## K3RbF2Cl2 in Pm
PET-MAD-S 1.6 (machine-learned potential) results
remark: doubtful: the cell and its end members may not have kept one structure
enthalpy of mixing ΔH_mix from the Pma2 end members Rb2FCl and K2FCl: -10.06 meV/atom